Calculated properties

Zn diffusion along the coincidence interface of Cu(111) with Ru(0001), matched at 13:12 surface cells, rotated by 16.1°, Ru strained by -2.7% and -2.7%
functional: RPBE
remark: the same calculation in r2SCAN missed its lab check; an idealized interface
E_seg relative to the most stable bulk Cu site (negative = bound): -0.14 eV

B in the Σ17 (410)[001] symmetrical tilt grain boundary of fcc Cu, 1.26 solute atoms per nm²
functional: RPBE
remark: the same calculation in r2SCAN missed its lab check
solute segregation energy from its most stable site in bulk Cu to the most favourable segregation site (negative for exothermic segregation): -1.23 eV

Ge diffusion along the coincidence interface of Cu(111) with N-terminated WC-type TaN(0001), matched at 4:3 surface cells, rotated by 30°, TaN strained by -0.6% and -0.6%
functional: RPBE
remark: the same calculation in r2SCAN missed its lab check; an idealized interface
E_seg relative to the most stable bulk Cu site (negative = bound): -0.05 eV